First-principles data

formula  system  method  remark  result
germanium (Ge)  vacancy (VGe), lowest-energy configuration for each charge state  HSE06  the spin is unsure  ΔE_f (q = -2, E_F = E_VBM) at a hydrostatic volume change ΔV/V_0 = -1.5% -137 meV; ΔE_f (q = -2, E_F = E_VBM) at a hydrostatic volume change ΔV/V_0 = +1.5% 114 meV; formation energy shift for q = -2 at E_F = E_V under -2% in-plane biaxial strain on (001), energetically preferred orientation -673 meV; formation energy shift for q = -2 at E_F = E_V under +2% in-plane biaxial strain on (001), energetically preferred orientation -278 meV; formation energy at -1% strain under [110] uniaxial stress relative to the unstrained crystal, charge state -2, energetically most favourable orientation, Fermi level at the valence band maximum -241 meV; formation energy at +1% strain under [110] uniaxial stress relative to the unstrained crystal, charge state -2, energetically most favourable orientation, Fermi level at the valence band maximum -85 meV
α-quartz SiO2(0001), geminal silanol coverage 9.7 nm⁻², after F replacement of 0.7 nm⁻² OH  simulation cell with a 1.44 nm² cross-section parallel to the surface  RPBE//r²SCAN+rVV10  -  change in the vacuum level from the unmodified surface, with potentials aligned deep in the slab 0.01 eV